First-principles data

Within DFT (PBEsol), ZrRuCoMg (space group #216) (in the ZrRuCoAl lattice) is found to have a net spin moment of 0.0 Bohr magnetons per atom.

Within DFT (PBEsol), Cs2AgIrCl6 (space group #225) is found to have a m_e* of 0.37 m₀.

Within SevenNet-l3i5+D3(BJ) (machine-learned potential), CH3SiNO (space group #62) is found to have a formation energy from the elements of -0.3 eV per atom.

Within DFT (PBEsol), PdPtAuZn (space group #139) is found to have a K_0 of 196 GPa.

Within DFT (PBEsol), MnNi2 (space group Pnma) (on the lattice of MnPd2) is found to have an average nearest-neighbour interatomic distance of 2.619 angstrom and a mean distance between the nickel site and the 12 closest atoms of 2.713 angstrom.

Mg2SnSiAs4 (space group #82) (biaxially strained by +2% in the (100) plane) was studied in BLYP+D3(BJ), where its m_e* equals 0.09 m₀.

Within r2SCAN+rVV10, NbCo2NiSi5 (space group #156) (remark: doubtful: it includes the strain energy of another functional's geometry) is found to have a formation energy from the elements of -0.4 eV per atom.

Within DFT (PBEsol), In2Al3P5 (space group #160) is found to have a V/N of 22 Å3/atom.

Within optB88-vdW, CdPd2Zn (space group #225) is found to have a minimum optical phonon frequency ω_min at the Γ point (imaginary modes negative) of 114.0 cm⁻¹.

Si6CSn4Ge (space group #1) (biaxially strained by -0.5% in the (010) plane) was studied in DFT (PBEsol), where its V/N equals 22 Å3/atom.

chalcopyrite magnesium silicon arsenide was studied in DFT-LDA, where its V/N equals 23 Å3/atom.

Within DFT (PBEsol), TiCuAl2 (space group #123) (in the TiPtAl2 lattice) is found to have a near-Fermi-level density of states (DOS, window half-width ≈ 0.2 eV) of 0.557 states/eV per atom, a Fermi velocity averaged over the Fermi surface of 4.019 10⁵ m/s, a Hill-averaged shear modulus G_H of 62.63 GPa, an isotropic Young's modulus in the Voigt–Reuss–Hill (VRH) scheme of 155.9 GPa, an elastic stiffness c11 of 169.7 GPa and an elastic stiffness c12 of 60.28 GPa.

stannite Cu2CdGeTe4 was studied in GAM, where its V/N equals 32 Å3/atom.

Within DFT (PBEsol), 9R-ZnS (space group R3m) is found to have a hole conductivity effective mass (directional harmonic mean) of 0.430 m₀, a Hill-averaged shear modulus G_H of 34.32 GPa, an isotropic Young's modulus in the Voigt–Reuss–Hill (VRH) scheme of 89.89 GPa, an elastic stiffness c11 of 127.9 GPa and an elastic stiffness c12 of 59.54 GPa. Experimentally, ZnS (F-43m) has a Young's modulus of 74 GPa (polycrystal, CVD, treated at high temperature and pressure). Experimentally, ZnS (cubic, F-43m) has a shear modulus of 33 GPa (293 K, polycrystal average from single-crystal data). Experimentally, ZnS (phase not stated) has a hole mass of 0.59 m_e.

Within PET-OMat-S (machine-learned potential), Pd5Al (space group #65) is found to have a minimum optical phonon frequency ω_min at the Γ point (imaginary modes negative) of 111.7 cm⁻¹.

Within r2SCAN-L, Mg3Y4Sn (space group #166) (remark: doubtful: it includes the strain energy of another functional's geometry) is found to have a formation energy from the elements of -0.3 eV per atom.

NaUSe4 (space group R-3m) was studied in DFT (PBEsol), where its formation energy from the elements equals -0.7 eV per atom.

InAlS3 (space group #161) was studied in mBJ, where its hole conductivity effective mass (directional harmonic mean) equals 0.799 m₀.

Within r2SCAN-L, Ta2GaC (space group #166) is found to have a near-Fermi-level density of states (DOS, window half-width ≈ 0.2 eV) of 0.471 states/eV per atom and a Fermi velocity averaged over the Fermi surface of 4.996 10⁵ m/s.

GeSi7C2 (space group #8) (in the SnSi7C2 lattice) was studied in HSE06 hybrid DFT, where its theoretical electronic band gap equals 0.6 eV.

Within r2SCAN+rVV10, MnPt3Se8 (space group #12) is found to have a near-Fermi-level density of states (DOS, window half-width ≈ 0.4 eV) of 0.219 states/eV per atom, a spin polarisation near the Fermi level of 37.11 % and a maximum local spin moment of 3.541 μ_B.

Within r2SCAN+D3(BJ), C12H8AgN5O3 (space group #5) (at p = 3 GPa) is found to have a m_e* of 1.87 m₀.

Within r2SCAN meta-GGA, Zr2RuNiBi2 (space group #122) is found to have a K_0 of 127 GPa.

ZrTiWTe6 (space group #162) was studied in DFT-LDA, where its theoretical electronic band gap equals 0.0 eV.